2D heterostructure GeBi₂Te₄/HfSe₂
functional: r2SCAN+rVV10 with HSE06 band edges
remark: this method failed a lab check: barrier for holes
hole barrier from the lower sheet into the upper: -0.498 eV

2D heterostructure SnSb₂Te₄/Bi₂Te₂S
functional: r2SCAN+rVV10 with HSE06 band edges
remark: unreliable, as it has next to no gap; this method failed a lab check: barrier for holes
hole barrier from the lower sheet into the upper: -0.522 eV

MgAl2Se4 on SnS
functional: r2SCAN+rVV10 with HSE06 band edges
remark: this method failed a lab check: barrier for holes
hole barrier from the lower sheet into the upper: 0.348 eV